* indium pyrosilicate in Fd-3m, +1.8% [001]/[110] shear strain: hybrid DFT (HSE06) calculated Eg (direct) 4.308 eV, strain-induced change in total energy 0.843 meV/atom, stress in shear 1.561 GPa
* LaIn2BiSe4 in P2/m, -1.2% isotropic strain within the (010) plane: DFT (r2SCAN) median energy of optical transitions 2.923 eV, strain-induced change in total energy 2.021 meV/atom, average in-plane normal stress (+ tensile, − compressive) -0.872 GPa
* Nb6MoPd in I4/mmm, -0.5% isotropic strain within the (110) plane: DFT (r2SCAN) V/N 17.2 Å3/atom
* AgBC4P4 in P-43m: LMBJ hole eff. mass (directional harmonic avg.) 2.646 m₀
* C10H4I2N4S4 in P21/c: r²SCAN+D3(BJ) (remark: doubtful: it relaxed to a cell whose proportions differ from the given one's by over 8%) calculated Eg 1.24 eV
* CaSi4O4 in I41/amd: B1WC calculated Eg (direct) 1.786 eV
* ZnHf4In5 in P4/mmm: DFT (LDA) calculated Eg 0.00 eV
* titanium monoboride in Pnma, +3% uniaxial strain parallel to [100]: SevenNet-l3i5 (machine-learned potential) strain-induced change in total energy 7.983 meV/atom, σ (uniaxial, tension positive) 7.940 GPa
* CuGeSiP3 in Cm, Cm order with 57% unlike pairs: DFT (LDA) density of electronic states g(E) within roughly 0.4 eV on either side of the Fermi level 0.214 states/eV per atom
* CdHg3S2Te2 in R3m: DFT (PBEsol) elastic modulus C44 11.66 GPa, Poisson's ratio (Voigt–Reuss–Hill average) 0.367, polycrystalline P-wave velocity 3.029 km/s, polycrystalline shear wave velocity 1.389 km/s, elastic-constant Debye temperature TD 150.3 K
* Cu2Co2In3Sn in Pmm2, using the Cu2Au2In3Sn cell parameters: DFT (r2SCAN) (remark: doubtful) density of electronic states g(E) within roughly 0.2 eV on either side of the Fermi level 0.592 states/eV per atom
* MgIn2SnO6 in P-3m1: rev-vdW-DF2 V/N 13.1 Å3/atom
* Mo3NbAl2N2 in P3m1: DFT (r2SCAN) mass density 7.358 g/cm³, nearest-neighbor distance averaged over all atoms 2.315 Å, unit cell dimension a 2.878 Å, lattice parameter c 14.56 Å, ⟨d⟩ from the Mo site to its 3 NNs 2.155 Å
* SrHOI in C2/m: DFT (r2SCAN) elastic-constant Debye temperature TD 173.3 K
* MgBi2O4 in C2/m: GAM effective mass of electrons 0.66 m₀
* RbKZnTe in F-43m: hybrid DFT (HSE06) lowest zone-centre optic mode frequency (negative when imaginary) 52.50 cm^-1